We ran DFT-PBEsol on SrNiPtGe [No. 13] (2 + 2 superlattice) and found that its E_f is -0.56 eV/atom.
We ran DFT-HSE06 on CaScCuSe₃ [No. 11] and found that its E_f is -1.64 eV/atom.
When TaWAs₂ [No. 14] (2 + 2 superlattice) is calculated with DFT-r2SCAN, the E_f is -0.29 eV/atom.
We ran DFT-PBEsol on KRbGd₂Se₂S₂ [No. 10] (1 + 1 superlattice) and found that its E_f is -1.82 eV/atom.
When NiAgIn₄ [No. 127] (2 + 2 superlattice) is calculated with SevenNet-0 (machine-learned potential), the E_f is -0.09 eV/atom.
We ran r2SCAN+SOC on CaIrPtSi2 [P4/nmm] (remark: doubtful: it includes the strain energy of another functional's geometry) and found that its E_f is -1.02 eV/atom.
When BaCaPt₄Bi₂Sb₂ [No. 6] (1 + 1 superlattice) is calculated with mBEEF (remark: doubtful: it includes the strain energy of another functional's geometry), the E_f is -0.81 eV/atom.
We ran DFT-HSE06 on KNaCu₂Te₂ [No. 164] and found that its E_f is -0.72 eV/atom.
When Mn₂FeAl [No. 123] is calculated with DFT-HSE06 (remark: doubtful: it includes the strain energy of another functional's geometry), the E_f is 0.29 eV/atom.
We ran DFT-r2SCAN on Cr8InGa [P4/m] (1 + 1 superlattice) (remark: not the ground state; doubtful) and found that its E_f is 0.35 eV/atom.
We ran DFT-PBEsol on Ca₂ZrSiO₆ [No. 123] (2 + 2 superlattice) and found that its E_f is -2.98 eV/atom.
When Na₂SrCaSb₂ [No. 115] (4 + 4 superlattice) is calculated with DFT-r2SCAN, the E_f is -0.96 eV/atom.
When RhAl₄ [No. 87] is calculated with MACE-MPA-0 (machine-learned potential), the E_f is -0.42 eV/atom.
We ran DFT-PBEsol on LiCuGeSe₃ [No. 1] (2 + 2 superlattice) and found that its E_f is -0.49 eV/atom.
When YSiGe [No. 119] (1 + 1 superlattice) is calculated with PET-OMat-S (machine-learned potential), the E_f is -0.52 eV/atom.
When Mn₂FeCo [No. 12] (2 + 2 superlattice) is calculated with DFT-r2SCAN (remark: doubtful: a missing or small moment may come from starting with too little spin, or none), the E_f is 0.52 eV/atom.
When VPd2 [Immm] is calculated with DFT-r2SCAN, the E_f is -0.28 eV/atom.
When Zr₄Ag [No. 139] is calculated with DFT-r2SCAN, the E_f is -0.04 eV/atom.
When delafossite AgGaO₂ [No. 166] is calculated with DFT-PBEsol, the E_f is -1.33 eV/atom.
We ran DFT-r2SCAN on Sr₄CdInSi₂ [No. 25] (2 + 2 superlattice) and found that its E_f is -0.46 eV/atom.
We ran DFT-r2SCAN on NaTmS₂ [No. 166] and found that its E_f is -2.04 eV/atom.
We ran PET-OMAD-S (machine-learned potential) on CdHgSeS [P3m1] (3 + 3 superlattice) and found that its E_f is -0.28 eV/atom.
We ran DFT-r2SCAN on HfTiCo₂Pd₂In₂ [No. 99] (1 + 1 superlattice) (remark: doubtful: it includes the strain energy of another functional's geometry) and found that its E_f is -0.48 eV/atom.
We ran PET-OMat-S (machine-learned potential) on Sc₂Mn₂CoAl [No. 12] and found that its E_f is -0.31 eV/atom.
We ran DFT-r2SCAN on Nb2SnSiAs2 [P21/m] (2 + 2 superlattice) and found that its E_f is -0.38 eV/atom.
We ran MACE-MPA-0+D3(BJ) (machine-learned potential) on KHSO₃ [No. 2] and found that its E_f is -1.66 eV/atom.
We ran MS0 on D022 TiAl₃ and found that its E_f is -0.40 eV/atom. Experimentally, it has a formation enthalpy of -34 kcal/mol.
When LiCu3 [I4/mmm] is calculated with RPA@r2SCAN, the E_f is -0.02 eV/atom.
When Ta₄Mn₃Fe [No. 47] is calculated with PET-OMat-S (machine-learned potential), the E_f is -0.26 eV/atom.
We ran DFT-r2SCAN on Sr₂Au₃Al₄As [No. 115] and found that its E_f is -0.68 eV/atom.
When Co₂GaGe [No. 225] is calculated with RPA@PBEsol (remark: doubtful: it includes the strain energy of another functional's geometry), the E_f is -0.07 eV/atom.
When Cu3AsSe2S2 [Cmm2] (1 + 1 superlattice) is calculated with MACE-MPA-0 (machine-learned potential), the E_f is -0.17 eV/atom.